{"formula": "D022 tantalum trialuminide", "xc": "PBEsol", "electronic density of states near the Fermi level (within about 0.4 eV) [states/eV per atom]": 0.193}